DFT results

According to GGA-PBEsol, the (0001) surface of CaMg2Bi2 (space group P-3m1) (7.6 Å film) has a surface formation energy of 0.56 J/m2.
At the PBE0@PBE level, the (001) surface of galena (lead sulfide) (space group Fm-3m) (6.0 Å film) shows a valence band maximum below the vacuum level of 5.31 eV. In experiments on PbS (Fm-3m), the ionisation energy is 5 eV (photoemission threshold).
At the r²SCAN level, a neutral Hf vacancy in HfZr2CN2 (space group P3m1) (24-atom cell) shows an electronic density of states near the Fermi level (within about 0.4 eV) of 0.172 states/eV per atom.
According to PBE+D3, In substituting for Hg in CdHgTe2 (space group P3m1) (1 in 9) has a calculated gap between the highest occupied and lowest unoccupied levels of 0.000 eV.
According to LDA, a neutral S vacancy defect (site 2 of 5) in S5SeSn3 (space group P3m1) (36-atom cell, from the pure elements) (remark: doubtful: it includes the strain energy of another functional's geometry) has a defect formation enthalpy ΔH_f of 1.87 eV.
According to LDA, N substituting for O (next to 2 Ge and 1 Zr) in Zr2TiGeO8 (space group Pmmm) (1 in 24) (remark: doubtful: it includes the strain energy of another functional's geometry) has a substitutional energy of 4.48 eV.
According to GGA-PBE, AlBNP (space group P3m1) has a cell volume per atom of 11.6 A^3/atom.
At the GGA-PBEsol level, a neutral N vacancy defect (site 2 of 4) in N3NbTa2 (space group Pmm2) (24-atom cell, from the pure elements) shows a defect formation enthalpy ΔH_f of 3.77 eV.